Simulation summary

Crystal; Symmetry; Method; Energy of mixing from Al2PAs and Al2PSb in the R3m structure [meV/atom]
ordered AlP0.5Sb0.25As0.25; #6; DFT (PBEsol); 11.23